Calculated properties

## reaction Al(C2H5)2* + TiCpCl3* → Al(C2H5)2Cl* + TiCpCl2* on Al-terminated Al3Ti(110)
harmonic transition-state theory on r²SCAN+rVV10//rev-vdW-DF2 results
remark: the same calculation in rev-vdW-DF2 missed its lab check on barriers; may include the slab's own magnetism
log10(k_rev/s⁻¹) at 300 °C, per site at unit coverages: 4.6